Formula & Space group & System & Functional & Remark & Result & lab value \\
\hline
tetragonal NiCo$_{2}$Fe$_{2}$ & I4mm & (100) surface, 7.4 Å thick film & MEAM (force field) & - & surface energy 2.22 J/m2 & - \\
Pd$_{2}$BaSb$_{2}$ & - & film with its surfaces parallel to the (100) planes, ~7 Å thick, outermost Pd replaced by Cu & optB88-vdW & doubtful & density of states within about 0.2 eV of the Fermi level 0.488 states/eV per atom & - \\
β-TiAl$_{2}$O$_{5}$ & - & Cd incorporated on the Al sublattice, 1 out of 12 & LDA & - & net spin moment of the cell 1 μB; largest spin moment on one atom 0.221 μB & - \\
trigonal TiNbCSn & P$\bar{3}$m1 & neutral Ti-on-Nb antisite defect, supercell of 32 atoms & HSE06 & - & density of states within about 0.4 eV of the Fermi level 0.387 states/eV per atom & - \\
monoclinic Ru$_{2}$La$_{2}$CGe$_{2}$ & C2/m & Ca incorporated on the La sublattice, 1 out of 8 & r2SCAN & - & lattice constant a 11.39 Å; lattice constant b 4.203 Å; lattice constant c 7.256 Å; mean distance from the doped site to its 2 nearest neighbours 2.753 Å; change in volume per atom -0.774 % & - \\
trigonal Nb$_{2}$Ta$_{6}$Ti & P$\bar{3}$m1 & (0001) surface, 17.0 Å thick film & BEEF-vdW & - & surface energy 2.71 J/m2 & - \\
hexagonal Pt$_{6}$CaB$_{2}$ & P6/mmm & (10$\bar{1}$1) surface, 14.4 Å thick film & r2SCAN & - & work function 5.03 eV & - \\
monoclinic Pt$_{4}$VS$_{3}$Se$_{7}$ & Cm & nanosheet, thickness 1 layer & r2SCAN+D3(BJ) & - & cleavage energy 0.45 J/m2 & - \\
hexagonal ordered Ba$_{0.5}$Ca$_{0.5}$Ni$_{2}$Ge & P$\bar{6}$m2 & - & PET-OMat-S (machine-learned potential) & - & lowest optical phonon at the zone centre (negative if imaginary) 40.87 cm⁻¹ & - \\
hexagonal Sn$_{2}$Al$_{3}$PtCa$_{3}$ & P$\bar{6}$2m & (10$\bar{1}$0) surface, 18.8 Å thick film & LDA & - & work function 3.50 eV & - \\
Al4PAs3 & Pm & neutral Al vacancy (site 3 of 4), 32-atom cell, from the pure elements & HSE06 & - & formation energy 4.99 eV & - \\
tetragonal RhCuSrSb$_{2}$ & P4/nmm & (100) surface, 9.1 Å thick film & v2-sregTM & - & density of states within about 0.2 eV of the Fermi level 0.486 states/eV per atom & - \\
trigonal ordered Hf$_{1.5}$Zr$_{0.5}$N & P$\bar{3}$m1 & W incorporated on the Zr sublattice, 1 out of 6 & BEEF-vdW & - & substitution energy 1.55 eV & - \\
rhombohedral Cu$_{3}$Sr & R$\bar{3}$m & - & PET-MAD-S 1.6 (machine-learned potential) & - & shear modulus (Hill average) 25.70 GPa; Young's modulus (Hill average) 67.10 GPa; elastic constant C11 137.8 GPa; elastic constant C12 54.02 GPa; elastic constant C13 15.72 GPa; elastic constant C33 92.92 GPa & - \\
tetragonal Ga$_{4}$La$_{9}$ & I4/m & (101) surface, 9.3 Å thick film & optB88-vdW & doubtful: it includes the strain energy of another functional's geometry & surface energy 0.94 J/m2 & - \\
rhombohedral Ni$_{2}$Co$_{2}$Fe$_{3}$ & R3m & (11$\bar{2}$0) surface, 6.2 Å thick film & MEAM (force field) & - & surface energy 2.18 J/m2 & - \\
monoclinic BiSrBS$_{4}$ & C2/m & (001) surface, 14.6 Å thick film & PBEsol & - & surface energy 0.13 J/m2 & - \\
MoNb & - & film with its surfaces parallel to the (110) planes, ~9 Å thick, outermost Nb replaced by Ta & HSE06 & - & density of states within about 0.2 eV of the Fermi level 0.702 states/eV per atom & - \\
RuGa2 & Fddd & - & HSE03 & - & calculated band gap 0.42 eV & optical gap = 0.85 eV (298 K) \\
orthorhombic Al$_{4}$GaAu$_{3}$La$_{2}$ & C222 & Lu incorporated on the La sublattice, 1 out of 6 & SevenNet-l3i5 (machine-learned potential) & - & substitution energy 0.78 eV & - \\
rhombohedral BiY$_{8}$Te$_{4}$Se$_{3}$ & R$\bar{3}$m & P incorporated on the Se sublattice, 1 out of 6 & r2SCAN & - & density of states within about 0.4 eV of the Fermi level 0.428 states/eV per atom & - \\
monoclinic Pd$_{2}$Pt$_{3}$Fe$_{4}$ & C2/m & - & PBEsol & - & net magnetic moment 1.51 μB/atom & - \\
CdV$_{2}$Br$_{6}$ & - & neutral Br-site vacancy (next to 3 V) in a sheet, supercell of 27 atoms & HISS & not the ground state & ionization energy 5.02 eV & - \\
tetragonal AuIrHf$_{4}$ & P4/mmm & (110) surface, 6.8 Å thick film & r2SCAN+D3(BJ) & - & density of states within about 0.2 eV of the Fermi level 0.914 states/eV per atom & - \\
hexagonal Ir$_{3}$Ti$_{3}$SiGe$_{2}$ & P$\bar{6}$2m & - & PBEsol & - & formation energy -0.85 eV/atom & - \\
tetragonal Rh$_{2}$Cr & I4$_{1}$/amd & (001) surface, 5.6 Å thick film & PBEsol & - & work function 4.86 eV & - \\
monoclinic Ge$_{2}$Bi$_{3}$SbTe$_{8}$ & Cm & - & rev-vdW-DF2 & - & density 6.918 g/cm³; mean distance to the nearest neighbour 3.011 Å; lattice constant a 28.77 Å; lattice constant b 4.301 Å; lattice constant c 7.457 Å; β of the conventional cell 94.88 ° & - \\
orthorhombic NiCo$_{2}$Rb$_{2}$S$_{4}$ & Fmmm & (110) surface, 4.9 Å thick film & vdW-DF2 & - & largest spin moment on one atom 1.796 μB & - \\
tetragonal ZnCu$_{3}$Ni$_{4}$ & I4/mmm & (100) surface, 9.9 Å thick film & HISS & doubtful & density of states within about 0.2 eV of the Fermi level 0.247 states/eV per atom & - \\
monoclinic ordered Cd$_{0.25}$Hg$_{0.25}$Zn$_{0.5}$Te & Cm & (010) surface, 11.1 Å thick film & PBEsol & - & electron affinity 3.88 eV & - \\
trigonal Mo$_{2}$C & P$\bar{3}$1m & Hf incorporated on the Mo sublattice, 1 out of 18 & r2SCAN+D3(BJ)-ATM & doubtful & substitution energy -1.38 eV & - \\
CsMg2Cd2As3 & Pmmm & neutral As interstitial, 32-atom cell & PBEsol & - & calculated gap between filled and empty levels 0.000 eV & - \\